First-principles data

With DD-RSH-CAM, we obtain for an oxygen atom occupying a tellurium lattice site in monoclinic BiSbTe$_3$ (space group P2/m) (ordered alloy, 2n, first shell of 1 Sb plus 2 Bi averaging 3.04 Å) (remark: a lower state may be missing; this method missed its lab check) a sole stable charge state of 0.00 e. Calculations on a lanthanum atom occupying an aluminum lattice site in cubic Al$_8$As$_7$Sb (space group F$\bar{4}$3m) (ordered alloy, 16e site, CN = 4 (As), mean bond 2.48 Å) with DD-RSH-CAM (remark: a lower state may be missing; a further charge may be stable) yield a sole stable charge state of 0.00 e.